DFT results

Compound; Symmetry; Case; Functional; Static permittivity, as AMSET was given it; Polar phonon's effective energy [meV]
monoclinic Rb4P2Se9; C2/c, no. 15; -; phonons at Γ and the response to a field (r2SCAN+rVV10); 7.5; 11
Rb2HgSnSe4; I-42m; -; phonons at Γ and the response to a field (r2SCAN+rVV10); 9.5; 17
tetragonal ordered CdTe0.5Se0.5; P-4m2, no. 115; temperature: 300, bands: hse06, carriers: electrons, doping: 19; phonons at Γ and the response to a field (r2SCAN+rVV10); 10.4; 23
gamma-In2Se3; -; -; phonons at Γ and the response to a field (r2SCAN+rVV10); 12.7; 23
CdGaPS; R3m; -; phonons at Γ and the response to a field (r2SCAN+rVV10); 10.4; 40
orthorhombic YScSe3; Pnma, no. 62; temperature: 600, bands: hse06, carriers: electrons, doping: 19; phonons at Γ and the response to a field (r2SCAN+rVV10); 20.9; 31
MgCdSeS; Pna21; temperature: 600, bands: hse06, carriers: electrons, doping: 19; phonons at Γ and the response to a field (r2SCAN); 7.9; 34
rhombohedral Zn3In2Te6; R3, no. 146; -; phonons at Γ and the response to a field (r2SCAN+rVV10); 11.4; 20
cubic ordered Mg0.75Cd0.25Se; P-43m, no. 215; -; phonons at Γ and the response to a field (r2SCAN+rVV10); 7.3; 34
Cu2InAlSe2S2; P1; -; phonons at Γ and the response to a field (r2SCAN+rVV10); 10.0; 32
Zn2SnGeP4; I-4; -; phonons at Γ and the response to a field (r2SCAN+rVV10); 12.5; 43
Ga4Sb3As; P-43m; temperature: 900, bands: hse06, carriers: electrons, doping: 19; phonons at Γ and the response to a field (r2SCAN+rVV10); 16.4; 29
beta-GaO(OH); Pmn21; -; phonons at Γ and the response to a field (r2SCAN); 11.9; 76
α-GeSe; -; temperature: 300, bands: hse06, carriers: holes, doping: 19; phonons at Γ and the response to a field (r2SCAN+D4); 18.0; 25
Mg3ZnS4; P-43m; -; phonons at Γ and the response to a field (r2SCAN); 6.8; 49
triclinic Cu2ZnSiSe2S2; P1, no. 1; temperature: 300, bands: hse06, carriers: holes, doping: 19; phonons at Γ and the response to a field (r2SCAN); 9.7; 34